Computed values

r²SCAN+rVV10 predicts that an O atom (in ClMoO2; bonded to Mo, and to Ni of the surface; one of 2 alike) of the adsorbed product of the step MoO2Cl2 → MoO2Cl* + Cl* on pristine nickel (111) substrate (surface concentration Γ = 1.20 nm⁻²) (remark: the product may have lower forms) has an O-Mo bond distance of 1.76 angstrom, an oxygen–nickel bond distance to the surface of 1.97 angstrom and a height relative to the topmost heavy atom of the surface before adsorption of 2.1 angstrom.